r²SCAN+rVV10 gives an N atom (in C2H6N; bonded to 2 C, and to In of the surface) of the adsorbed product of the step Ti(NMe2)4 → Ti(NMe2)3* + NMe2* on bare InP(110) (coverage 0.68 per nm²) (remark: the product may have lower forms) a shortest bond length N-C of 1.44 Å, a longest bond length N-C of 1.45 Å, a bond length N-In (to the surface) of 2.09 Å and a height above the adsorbate-free surface's top heavy atom of 1.8 Å.